Simulation summary

1. a-InGaZnO<sub>4</sub> at a low density of 4.75 g/cm³, O atom (bonded to 2 In and 2 Zn; 2.77 Å from the defect) at an O vacancy holding one H (charge -1; as H on metal; the missing O was bonded to 2 In, 1 Ga and 1 Zn; nearest metals Zn at 2.1 Å, Ga at 2.2 Å, In at 2.6 Å, Ga at 3.2 Å and In at 3.2 Å): DFT (r2SCAN) (remark: not checked against measurements; a learned potential made the glass; it may ionize in a larger cell; metals trap two of the electrons, and in HSE06 such forms are almost never as stable as charge +1; includes a lasting rearrangement of the glass; without the cell's charged background, about 0.2 eV higher per unit of positive charge; with the core hole its sign may differ) initial-state O 1s binding energy relative to the average for oxygen in the defect-free film -0.33 eV, O 1s binding energy shift without final-state effects, relative to the same atom in the absence of the defect 0.18 eV